## GeS₂TeY₄ (P2/m)
r²SCAN results
interband ε2 (0.5 eV): 13
interband ε2 (0.75 eV): 5.8
interband ε2 (1 eV): 8.8
interband ε2 (1.25 eV): 8.7
interband ε2 (1.5 eV): 7.1
interband ε2 (2 eV): 7.9

## MgSbSc (P4/nmm)
r²SCAN results
remark: metallic, and in good metals electrons carry most of the heat
bulk over shear modulus: 1.82
longitudinal sound speed: 4.68 km/s
transverse sound speed: 2.64 km/s
mean sound speed: 2.93 km/s
Debye temperature: 303 K
minimum lattice thermal conductivity: 0.67 W/(m K)

## PdIBr (P21/c)
HSE06 results
theoretical least direct gap: 1.61 eV
theoretical band gap with spin-orbit coupling: 1.56 eV
theoretical least direct gap with spin-orbit coupling: 1.56 eV

## B₂IrRu (P6̄m2)
r²SCAN results
remark: metallic, and in good metals electrons carry most of the heat
bulk over shear modulus: 2.70
longitudinal sound speed: 6.22 km/s
transverse sound speed: 3.09 km/s
mean sound speed: 3.47 km/s
Debye temperature: 474 K
minimum lattice thermal conductivity: 1.5 W/(m K)